Computed values

When interstitial N at the Σ7 (321)[-111] symmetric tilt grain boundary in CsCl-type NiAl (1.09 solute atoms per nm²) is calculated with r2SCAN (remark: not checked against measurements), the segregation energy from the same sort of site in bulk NiAl (negative if bound) (most stable site) is -1.15 eV.